Calculated properties

Calculations on a Ta atom (bonded to 5 Cl, and to As of the surface) of intact adsorbed TaCl5 on clean GaAs(110) (surface concentration Γ = 0.74 nm⁻²) with r2SCAN ΔSCF on r2SCAN+rVV10 geometries (remark: not checked against measurements; less sure for a transition metal in a compound) yield an initial-state part of the Ta 4f7/2 shift (relative to Ta bonded to 5 Cl in gaseous TaCl5) of -0.10 eV.